Calculated properties

* AuInTeSe in P1: r2SCAN-L mixing enthalpy with respect to P1 AuInTe₂ and P1 AuInSe₂ 9.978 meV per atom